Calculated properties

Formula, Symmetry, Case, Theory, Volume [Å³ per atom]
NbTi₂N₃, Immm, "biaxial ε_∥ = +1.5%, (001) plane", r²SCAN, 10.1
Sc₇GaN₈, Pmm2, -, SevenNet-0 (machine-learned potential), 14.3